Q: What does r2SCAN meta-GGA give for an ordered alloy with Ga on 1 of 4 Al sites in AlN (space group P63mc) (wurtzite structure, neutral Al3GaN4 cell of symmetry P3m1, Ga fills whole (0001) planes, in shear on (10-10) along [-12-10], other stresses relaxed)?
A: The strain energy at 1.4% shear strain is 0.9 meV per atom, the strain energy at 3.5% shear strain is 5.3 meV per atom, the strain energy at 7% shear strain is 20.9 meV per atom, the strain energy at 10.5% shear strain is 45.9 meV per atom, the strain energy at 14% shear strain is 79.3 meV per atom and the strain energy at 17.5% shear strain is 119.5 meV per atom.

Q: What does DFT (PBEsol) give for the surface step with line direction [3-31] on the (110) plane of WSi$_2$ (C11b structure, unreconstructed, one layer high, from the vicinal (2 1 -3) surface with terraces 3.4 Å wide, mean over the Si atoms with 9 neighbours within 3.13 Å)?
A: The z − z$_{bulk}$ (z along the outward normal of the vicinal surface) is 0.14 Å and the average change from bulk in the lengths of bonds to neighboring atoms is 0.2 %.

Q: What does r2SCAN meta-GGA give for $\mathrm{Mg_{Ni}}$ in B31 NiSi (remark: not checked against measurements)?
A: The lowest eigenvalue of the elastic dipole tensor (positive for lattice expansion) is 10.3 eV, the middle principal value of the elastic dipole tensor P$_{ij}$ (positive = expands the crystal) is 12.3 eV and the highest principal component of the elastic dipole tensor, P$_{max}$ (positive for expansion of the host) is 12.4 eV.

Q: What does optB88-vdW//rev-vdW-DF2 give for Co(Me-amd)2 adsorbed on Al/Co-terminated CoAl(110) (Me-amd: N,N'-dimethylacetamidinate) (remark: the same calculation in rev-vdW-DF2 missed its lab check on binding energies)?
A: The ΔG$_{ads}$ (harmonic approximation, 200 °C, 10 Pa) is -1.57 eV, the ΔG$_{ads}$ (harmonic approximation, 300 °C, 10 Pa) is -1.15 eV and the ΔG$_{ads}$ (harmonic approximation, 400 °C, 10 Pa) is -0.74 eV.

Task: estimate the HSE06+D3(BJ)//r2SCAN+rVV10 result for a 2-atom W cluster on β-Si3N4(10-10) with 4.5 NH2 and 4.5 NH per nm² (lowest form found, unreacted with the surface) (remark: the same calculation in r2SCAN+rVV10 missed its lab check; may include a change of the surface itself).
Answer: binding energy per atom relative to free atoms (positive = bound) 3.09 eV

Q: What does r2SCAN meta-GGA give for an O atom (bonded to 1 In and 2 Ga; 3.35 Å from the defect) at an O vacancy holding one H (charge -1; as H on metal; the missing O was bonded to 2 In and 1 Ga; nearest metals In at 1.4 Å, In at 1.8 Å, Ga at 2.3 Å, Zn at 3.4 Å and Zn at 3.4 Å) in amorphous indium gallium zinc oxide with an atomic ratio of In:Ga:Zn = 1:3:2 (remark: not checked against measurements; a learned potential made the glass; metals trap two of the electrons, and in HSE06 such forms are almost never as stable as charge +1; without the cell's charged background, about 0.2 eV higher per unit of positive charge; with the core hole its sign may differ)?
A: The O 1s XPS binding energy shift (initial-state approximation) referenced to the mean of all O sites in the defect-free film is -0.19 eV and the initial-state ΔBE(O 1s) vs. the same atom without the defect is -0.22 eV.

Task: estimate the CCSD(T)//ωB97X-D3(BJ) result for gaseous CFBr3 (name: tribromofluoromethane) (remark: not checked against measurements).
Answer: AIE (cation rearranges) 10.39 eV, vertical electron affinity (VEA) 0.32 eV, electron affinity E(optimized neutral) − E(optimized anion) 1.33 eV and vertical detachment energy (VDE) of the anion 2.69 eV

Task: estimate the optB88-vdW//r2SCAN+rVV10 result for the reaction BuPO3H2 → O2P(OH)Bu* + H* (by O-H scission; BuPO3H2 = butylphosphonic acid) on a-HfO$_2$ with a surface OH coverage of 6.7 per nm² (1.19 nm² cell) (remark: r2SCAN+rVV10 missed its lab check on barriers; a lower path may exist; one patch of a glass that a learned potential made).
Answer: activation energy E$_a$ referenced to the adsorbed state 0.01 eV and E$_{TS}$ relative to the separated reactants -2.15 eV

Task: estimate the rev-vdW-DF2//r2SCAN+rVV10 result for the reaction O-H* + O-BCl2* → (O)2BCl* + HCl (later ligand exchange; following O-H* + BCl3 → O-BCl2* + HCl; the grafted B is bonded to one O of the surface) on alpha-cristobalite SiO$_2$ (101) surface, single silanol coverage 4.9 /nm² (1.63 nm² cell) (remark: r2SCAN+rVV10 missed its lab check on barriers).
Answer: activation energy 0.74 eV and barrier for the back reaction of the adsorbed products 0.64 eV

Q: What does PBEsol + Boltzmann transport give for Pmmn Cu3Al(100) with one adsorbed Cl atom per cell (92 Å² surface cell, with the a axis shorter than b) (remark: the same calculation in r2SCAN missed its lab check on pure metals)?
A: The diffusivity of surface scattering, 1 - p (0 if perfectly specular) is 0.325, the surface-scattering contribution to the resistivity–thickness product per surface, thick-film limit, averaged over current directions is 5.24 μΩ cm nm, the surface-scattering contribution to the resistivity–thickness product per surface, thick-film limit, current along [001] is 4.38 μΩ cm nm, the surface-scattering contribution to the resistivity–thickness product per surface, thick-film limit, current along [010] is 6.11 μΩ cm nm, the non-specular (diffuse) scattering cross section per defect is 20.7 Å² and the surface-defect resistivity increase times thickness, referred to the clean surface, per 1 nm⁻² of defects is 3.34 μΩ cm nm.

Task: estimate the HSE06 on r2SCAN geometries result for a Ga atom (neighbours O at 1.91, 1.92, 1.94, 1.96 and 1.98 Å; nearest metal Ga at 2.83 Å; 4.82 Å from the defect) at an O vacancy (charge +1; the missing O was bonded to 2 Ga and 1 Zn; nearest metals Ga at 1.6 Å, Zn at 2.0 Å, Ga at 2.5 Å, Ga at 2.8 Å and Ga at 3.2 Å) in Ga-Zn-O in the amorphous phase (Ga:Zn at. ratio 5:1) (remark: a learned potential made the glass; this form is never the stable one in HSE06).
Answer: local s spin magnetization inside the PAW sphere 0.003 electrons, l = 1 projected spin population in the atom's PAW augmentation sphere 0.002 electrons and d contribution to the atomic spin moment inside the PAW sphere 0.001 electrons

Q: What does r2SCAN meta-GGA give for the fcc Au asymmetric tilt GB (Σ = 5, boundary planes (430) and (100), tilt axis [001]) (remark: not checked against measurements)?
A: The work of separation per unit area is 1.66 J m-2.

Q: What does RPBE//rev-vdW-DF2 give for the reaction (Cp)* → CHCHCHCHCH* on Rh(111) precovered with 9.9 O per nm² (1.01 nm² cell) (remark: not checked against measurements; the layer rearranges into a higher form than its reference, and a lower one may exist; the search may have missed a lower arrangement of the layer)?
A: The surface reaction energy ΔE, each adsorbate in its own cell is 1.60 eV.

Task: estimate the rev-vdW-DF2//r2SCAN+rVV10 result for the reaction C6H4N3* + H2O → benzotriazole + OH* at a full inhibitor layer of benzotriazole (bound by benzotriazole → C6H4N3* + ½ H2; 4.7 per nm²) on pristine Cu(111) (1.48 nm² cell) (remark: r2SCAN+rVV10 missed its lab check on layers' densities and losses; other bonds change too).
Answer: reaction energy to the fully separated products, referenced to the separated reactants 0.78 eV and desorption energy of the gaseous by-product 1.10 eV

Q: What does r2SCAN meta-GGA give for Bi-doped monoclinic HfO$_2$ (P21/c) with Bi on 12.5% of cation sites and charge-compensating vacancies on 3.12% of O sites (stress-free, one quasi-random Hf28Bi4O62 cell) (remark: not checked against measurements)?
A: The shortest pseudocubic lattice parameter is 5.177 Å, the intermediate pseudo-cubic cell parameter is 5.208 Å and the maximum pseudocubic lattice parameter is 5.406 Å.

Q: What does RPBE//rev-vdW-DF2 give for the (20-21) face of VSi$_2$ (space group P6$_2$22, hexagonal) (outer planes as cut: VSi2/VSi2/Si/VSi at depths of 0.0/0.6/1.2/1.3 Å) (remark: not checked against measurements)?
A: The specific surface energy is 2.16 J m-2.

Task: estimate the LAK on r2SCAN geometries result for an O atom (bonded to 2 In and 2 Ga; to 2 In and 1 Ga without the defect; 3.05 Å from the defect) at an O vacancy holding two H (charge +2; as one H on metal and a hydroxyl; the missing O was bonded to 2 In, 1 Ga and 1 Zn; nearest metals Zn at 2.0 Å, Ga at 2.1 Å, In at 2.5 Å, In at 2.9 Å and Ga at 3.2 Å) in amorphous In-Ga-Zn oxide (In:Ga:Zn = 1:2:1) (remark: such values missed their lab check; a learned potential made the glass).
Answer: oxygen-17 quadrupolar coupling C_Q -3.25 MHz

Task: estimate the rev-vdW-DF2 result for the surface reaction SiCl$_3$CH$_3$_ads → SiCl$_2$CH$_3$_ads + Cl_ads on single-crystal Ni(111).
Answer: transition-state Si–Cl bond length for the bond being broken 2.11 Å, magnitude of the imaginary frequency at the transition state in the rigid-slab approximation 125 cm^-1, net Bader charge on the adsorbate in the activated complex -0.09 e and ΔE$_{ZPE}$‡ for the forward reaction -0.01 eV

Q: What does LAK on r2SCAN geometries give for an In atom (bonded to 5 O; 3.86 Å from the defect) at an O vacancy holding two H (charge +2; as one H on metal and a hydroxyl; the missing O was bonded to 3 In; nearest metals In at 2.1 Å, In at 2.5 Å, Zn at 2.8 Å, In at 2.9 Å and Zn at 3.4 Å) in amorphous indium gallium zinc oxide with an atomic ratio of In:Ga:Zn = 4:2:3 (remark: such values missed their lab check, which had only other elements; a learned potential made the glass)?
A: The ¹¹⁵In quadrupolar coupling constant C_Q is 162 MHz.

Task: estimate the rev-vdW-DF2 result for one Ca atom on free-standing monolayer 1H-TaS2 with one S vacancy in the upper face (remark: the same calculation in r2SCAN+rVV10 missed its lab check).
Answer: transition-state energy for penetration relative to the free atom 0.21 eV, transition-state energy for passing through the sheet, relative to bulk Ca 2.08 eV and transition-state energy of through-layer migration, adatom on the pristine layer as reference 5.02 eV

Q: What does LC-ωPBE-D3(BJ)/SMD//B3LYP-D4 give for the splitting of the Si–N linkage of SiF$_3$-N(SiH$_3$)$_2$ (a molecular model of silicon nitride) by a pair of HF molecules in aqueous media (3 further explicit waters, etchant at 1 mol/L, its parts already together, associative path) (remark: this method missed its lab check; ωB97M-V's Si-N barriers are far below those from measured etch rates)?
A: The Gibbs free energy barrier at 25 °C (largest rise from the reactants or any preceding minimum) is 42.6 kJ mol⁻¹ and the common logarithm of the transition-state theory (TST) rate per bond per second with 1 molar pre-associated etchant at 25 °C is 5.3.

Q: What does RPBE ΔSCF on r2SCAN+rVV10 geometries give for a C atom (bonded to O, and to Ni of the surface) of intact adsorbed CO on clean NiAl(110) (coverage 1.08 per nm²) (remark: its lab check passed, but had no case like this)?
A: The binding energy E$_b$ of the carbon 1s level with respect to the Fermi energy after calibration to one experimental line is 286.00 eV.

Q: What does RPBE ΔSCF on r2SCAN+rVV10 geometries give for an N atom (bonded to 2 H and C, and to Mo of the surface) of intact adsorbed BuNH2 on O-covered Mo(110) (0.50 ML, threefold sites, 2×1) (coverage 0.89 per nm²) (remark: its lab check passed, but had no case like this)?
A: The binding energy E$_b$ of the nitrogen 1s level with respect to the Fermi energy after calibration to one experimental line is 399.89 eV.

Q: What does ωB97M-V//ωB97X-D3(BJ) give for the gas-phase dissociative ionization e⁻ + Mo(NtBu)2(OH) → Mo(NtBu)(OH)⁺ + NtBu + 2 e⁻ (remark: not checked against measurements)?
A: The thermodynamic threshold energy at 0 K is 11.33 eV.

Task: estimate the HSE06 hybrid DFT result for $\mathrm{Rh_{W}}$ in 2H-WSe$_2$.
Answer: closest rhodium–selenium distance, charge state +1 2.44 Å, Rh off-site displacement, q = +1 0.26 Å, closest rhodium–selenium distance, charge state 0 2.44 Å, Rh off-site displacement, q = 0 0.26 Å, closest rhodium–selenium distance, charge state -1 2.38 Å and Rh off-site displacement, q = -1 0.61 Å

Task: estimate the DFT (PBEsol) result for monoclinic (P21/c) HfO2 with Si on 3.12% of the cation sites (stress-free, one quasi-random Hf31SiO64 cell) (remark: not checked against measurements).
Answer: computed electronic band gap (counting any defect levels) 3.91 eV

Task: estimate the ωB97X-D3(BJ) result for gaseous La(iPr-fmd) (name: (N,N'-diisopropylformamidinato)lanthanum) (remark: a ground state's spin is unsure).
Answer: La Hirshfeld charge 0.18 e and Hirshfeld charge on the N,N'-diisopropylformamidinato ligand -0.18 e

Task: estimate the PBE0-D3(BJ) on r2SCAN+rVV10 geometries result for the reaction Si-N + NH3 → Si-NH2 + H-N of one molecule with one Si-N bond in a-SiCN:H with 21 at.% H (modeled as Si$_{46}$N$_{32}$C$_{26}$H$_{28}$) (at one 1.79 Å bond picked for a low transition state and for a low product, with the attacked Si bonded to 1 H and 3 N, and the leaving N to 3 Si at angles of 89° and 120° to the bond) (remark: the glass is a bond-switching model; this glass's gap and easiest reactions may be those of defects).
Answer: computed gamma-point energy gap of the simulation cell before exposure to the molecule 3.19 eV and computed Γ-point electronic gap of the cell in the initial state (molecule in place, not yet reacted) 3.12 eV

Q: What does r2SCAN+rVV10//rev-vdW-DF2 give for the (111) face of ScSi (space group Cmcm, orthorhombic) (outer planes as cut: Sc/Si/Si/Sc at depths of 0.0/0.1/1.9/2.0 Å, axes: 4.0 × 9.9 × 3.7 Å) (remark: not checked against measurements)?
A: The workfunction is 3.47 eV.

Q: What does harmonic transition-state theory on rev-vdW-DF2 give for cyclo[CH(SiI)CHCHCHCH]_ads → Cp_ads + SiI_ads on IrSi(011) (Si termination, b < a < c) (remark: this method missed its lab check on barriers; no saddle, as the path falls straight to the products; further bonds break past the saddle)?
A: The log10 k$_f$(200 °C) in s⁻¹ is 9.4, the log10 k$_f$(300 °C) in s⁻¹ is 10.1 and the log10 k$_f$(400 °C) in s⁻¹ is 10.6.

Task: estimate the r2SCAN meta-GGA result for $\mathrm{F_{i}}$ diffusion in cubic diamond (C) (path: the lowest for long-range travel, charge +1) (remark: a change of spin could lower the barrier; this method missed its lab check).
Answer: migration volume (positive if pressure raises the barrier) 1.6 Å³, dE_m/dε for in-plane biaxial strain, (001) plane (ε > 0 in tension, min. over orientations) -169 meV/%, rate of change of the diffusion barrier with equibiaxial tensile strain in the (001) plane, highest value over orientations 90 meV/%, lowest (signed) strain coefficient of the migration energy among orientations, under uniaxial tension along [110] -103 meV/% and largest (most positive) strain coefficient of the migration energy among orientations, under uniaxial tension along [110] 192 meV/%

Task: estimate the r2SCAN on HSE06 geometries result for the $\mathrm{Au_{Si}}$–$\mathrm{Al_{Si}}$ center in Si (charge +1, spin 1/2, about Cs symmetry, nucleus: Si with 3 Si at 2.34 to 2.36 Å and 1 Al at 2.42 Å, 6.13 Å from the atom with the most spin) (remark: the isotropic part lacks core polarization).
Answer: ²⁹Si Fermi contact term -19.5 MHz and anisotropic ²⁹Si hyperfine constant b (A∥ = a + 2b) -5.77 MHz